{"compound": "kieserite-type ZnH2SeO5", "method": "PBE", "average bond length from Zn to its 6 closest atoms [Å]": 2.140}